Computed values

We ran r2SCAN with HSE06 band edges on a Sb dopant on a W site in delta-tungsten trioxide (Wyckoff position 2i (0.25, 0.53, 0.72), at the chemical potential limit that most favours the defect) and found that its defect formation energy E^f for a mid-gap Fermi level is 1.49 eV.
When W on Sb's site in AlSnSbO6 [P-31c] (in the growth that favours it most) is calculated with r2SCAN with HSE06 band edges (remark: further charges may be stable), the defect formation energy E^f for a mid-gap Fermi level is -0.85 eV.
We ran r2SCAN with HSE06 band edges on a Mo dopant on a vanadium site in ScVO<sub>4</sub> (scandium vanadate) [Cmcm] (at the chemical potential limit most favorable to the defect) (remark: further charges may be stable) and found that its defect formation energy E^f for a mid-gap Fermi level is -0.62 eV.
When a W antisite on the Lu site in Lu<sub>6</sub>WO<sub>12</sub> [R-3] (at the chemical potential limit most favorable to the defect) is calculated with r2SCAN with HSE06 band edges (remark: further charges may be stable), the defect formation energy E^f for a mid-gap Fermi level is -1.43 eV.
We ran r2SCAN with HSE06 band edges on Ho on Na's site in K3NaTh2O6 [C2/c] (in the growth that favours it most) (remark: further charges may be stable) and found that its defect formation energy E^f for a mid-gap Fermi level is -0.06 eV.
When a Cl dopant on an O site in In<sub>3</sub>GaO<sub>6</sub> [Ia-3] (at the chemical potential limit most favorable to the defect) is calculated with r2SCAN with HSE06 band edges (remark: further charges may be stable), the defect formation energy E^f for a mid-gap Fermi level is 0.53 eV.
When a Eu dopant on a K site in K<sub>2</sub>Sn(NH<sub>2</sub>)<sub>6</sub> [R-3] (μ<sub>i</sub> fixed by the host's decomposition phases) is calculated with r2SCAN with HSE06 band edges (remark: further charges may be stable), the defect formation energy E^f for a mid-gap Fermi level is -0.30 eV.
We ran r2SCAN with HSE06 band edges on Pr on Ba's site in BaSiO3 [R-3m] (site 6c at 0 0 0.21, in the growth that favours it most) (remark: further charges may be stable) and found that its defect formation energy E^f for a mid-gap Fermi level is -0.44 eV.
We ran r2SCAN+rVV10 with HSE06 band edges on an interstitial Cr atom in molybdenite (molybdenum disulfide) [P6<sub>3</sub>/mmc] (at the chemical potential limit most favorable to the defect) (remark: further charges may be stable) and found that its defect formation energy E^f for a mid-gap Fermi level is 1.44 eV.
When a F dopant on an O site in La<sub>3</sub>CuO<sub>2</sub>S<sub>3</sub> [Pnma] (4c site (0.43, 0.25, 0.49), most favorable growth conditions for this defect) is calculated with r2SCAN with HSE06 band edges (remark: further charges may be stable), the defect formation energy E^f for a mid-gap Fermi level is 0.15 eV.
When an In dopant on a Cd site in Cd<sub>4</sub>OS<sub>3</sub> [Pmn2<sub>1</sub>] (2a position (0, 0.82, 0.45), optimal growth conditions for forming this defect) is calculated with r2SCAN with HSE06 band edges, the defect formation energy E^f for a mid-gap Fermi level is -0.06 eV.
When a Zr antisite on the Hf site in Ca<sub>3</sub>HfZr<sub>2</sub>N<sub>6</sub> [C2/m] (at the chemical potential limit most favorable to the defect) is calculated with r2SCAN with HSE06 band edges, the defect formation energy E^f for a mid-gap Fermi level is -0.01 eV.